We ran r²SCAN on a (100)-oriented Nb12RhGe3 surface (No. 202) and found that its surface energy σ is 2.2 J/m².

When Li3Ag2Zn4 (P-3m1) is calculated with r²SCAN, the net spin moment is 0.0 Bohr magnetons per atom.

When Tl2Ba2Mg11Sb2F34 (No. 2) (temperature: 300) is calculated with Boltzmann equation in r²SCAN, the orientation-averaged phonon thermal conductivity at 300 K from r²SCAN Boltzmann transport calculations is 1.32 W m⁻¹ K⁻¹, the worst-direction phonon thermal conductivity kph at 300 K (Boltzmann transport, r2SCAN) is 1.17 W m⁻¹ K⁻¹, the lattice thermal conductivity anisotropy ratio κ_max/κ_min at 300 K (BTE, r2SCAN) is 1.22, the mean fractional phonon linewidth ⟨Γ/ω⟩ at T = 300 K from r²SCAN is 4.0 % and the r2SCAN BTE coherent share of κ_lat at 300 K is 54.88 %.

We ran r²SCAN on Dy2RhCu (No. 225) and found that its E_f is -0.6 eV per atom.

We ran r²SCAN+rVV10 on Cs3InSb2 (No. 2) and found that its net spin moment is 0.0 Bohr magnetons per atom.

When Sc5MgB4N4 (No. 166) (spin-orbit: if heavy) is calculated with r²SCAN, the electron-phonon resistivity at 300 K along the direction of highest conductivity is 22.59 micro-ohm cm, the electrical resistivity anisotropy ratio (max/min) is 125.07, the phonon-limited resistivity at 77 K from the Ziman formula (r2SCAN, including any spin-orbit correction) is 1.05 micro-ohm cm, the temperature coefficient of the phonon-limited resistivity at 300 K (r2SCAN, with any spin-orbit correction) is 0.542 % per K, the r2SCAN Drude scattering time τ of electrons at 300 K, including any SOC correction is 23.0 fs and the bare plasma frequency from the r2SCAN functional, after any correction for spin-orbit effects is 2.51 eV.

When Sr2LaY2Se4I2 (No. 166) is calculated with r²SCAN+rVV10, the polarization contrast in reflectance at 555 nm is 7 points.

When RbNd2AuO5 (No. 127) (temperature: 300) is calculated with Boltzmann equation in PET-OMat, on a structure that the potential relaxed and DFT didn't, the isotropic average of the lattice thermal conductivity κl at 300 K from MLP-based BTE calculations is 2.21 W m⁻¹ K⁻¹, the largest principal value of the lattice thermal conductivity tensor at 300 K (machine learning interatomic potential, phonon BTE) is 2.96 W m⁻¹ K⁻¹, the lattice thermal conductivity along the least conductive direction at 300 K (BTE, machine-learned potential) is 1.83 W m⁻¹ K⁻¹, the max-to-min anisotropy ratio of the phonon thermal conductivity at 300 K from BTE calculations with a machine-learned force field is 1.62, the κL,avg (300 K, isotopically pure, BTE, MLIP) is 2.22 W m⁻¹ K⁻¹ and the MLIP-BTE average phonon linewidth normalized by frequency at 300 K is 4.18 %.

We ran r²SCAN+rVV10 on Mg2CdZnSe4 (I-42m) and found that its BTE-calculated LTC along the a axis at 300 K using r2SCAN is 7.61 W m⁻¹ K⁻¹, its b-axis κl at T = 300 K obtained by solving the BTE with the r²SCAN functional is 7.61 W m⁻¹ K⁻¹, its κL,c(300 K) from DFT (r2SCAN) + phonon BTE is 6.27 W m⁻¹ K⁻¹, its thermal-conductivity-weighted median phonon mean free path at 300 K from r2SCAN BTE calculations is 115.4 nm, its κL (avg., isotopically pure, 300 K, r2SCAN-BTE) is 7.42 W m⁻¹ K⁻¹ and its 4ph share of heat-carrying phonon scattering at T = 300 K in vdW-corrected r2SCAN is 17 %.

We ran r²SCAN on SnGe2Si (No. 122) (temperature: 300) and found that its κL,c(300 K) from DFT (r2SCAN) + phonon BTE is 26.45 W m⁻¹ K⁻¹.

When Sc9Re12Ru8N6 (No. 149) is calculated with r²SCAN, the E_f is -0.8 eV per atom.

We ran Boltzmann equation in the hybrid HSE06 on AlSbO4 (No. 109) (temperature: 300) and found that its Tr(κph)/3 at 300 K at the HSE06 level is 28.2 W m⁻¹ K⁻¹, its HSE06 Boltzmann-transport lattice thermal conductivity κl along the poorest-conducting direction at 300 K is 26.85 W m⁻¹ K⁻¹, its ratio of largest to smallest principal lattice thermal conductivity at 300 K from the phonon Boltzmann equation at the HSE06 level is 1.15, its HSE06-BTE average phonon linewidth normalized by frequency at 300 K is 0.77 % and its κC/(κP + κC) at 300 K (phonon BTE, HSE06) is 1.86 %.